First-principles data

formula & space group & case & functional & theoretical electronic band gap [eV] \\
\hline
ordered Ta1.5Nb1.5Pd & R32 & - & PBEsol & 0.0 \\
SrMgAu5 & I-4m2 & (100) surface, 3.6 Å film & HSE06 & 0.0 \\
Au4Sn2Bi3 & C2/m & - & HSE06 & 0.0 \\
MoCo2 & P6_3/mmc & - & HSE06 & 0.0 \\
IrCo & - & (010) film, about 8 Å thick ({0001} on the underlying hexagonal axes), with Pt for the outermost Co & WC & 0.0 \\
V7Mo2 & C2/m & (100) facet, thickness t = 17.9 Å & HISS & 0.0 \\
HfTi3Pd4In2Sb2 & C2 & - & HSE12 & 0.8 \\
V2Rh3 & Immm & - & HISS & 0.0 \\
Au3In3Sn & R-3 & - & PBEsol & 0.0 \\
Sc5Pd4Al & P4/mmm & (110) facet, thickness t = 7.0 Å & r2SCAN & 0.0 \\
L12 Fe3Ga & Pm-3m & (311) facet, thickness t = 5.4 Å & HSE06 & 0.0 \\
ordered Cd0.25Hg0.75S & P-43m & - & PBE0-1/3 & 2.0 \\
Rb2CaZn2SeS3 & Cm & - & r2SCAN & 2.8 \\
Na2ZnPH & P21/m & (010) surface, 9.9 Å film & HSE06 & 2.5 \\
MgCdZnTe3 & Cm & (010) facet, thickness t = 8.9 Å & HISS+SOC & 2.9 \\
CsMgInAs2 & C2/m & (010) facet, thickness t = 4.4 Å & HSE06 & 1.9 \\